First-principles data

* AlTaCl8 (P2): PBE (remark: doubtful) electron effective mass 4.19 mₑ
* RbScO2 (P63/mmc), -1.5% biaxial strain in the (0001) plane: r2SCAN electron effective mass 0.64 mₑ
* Li2BiNbO6 (R-3): PBE+U electron effective mass 0.68 mₑ
* KBiTiO4 (P4/nmm): SCAN electron effective mass 0.91 mₑ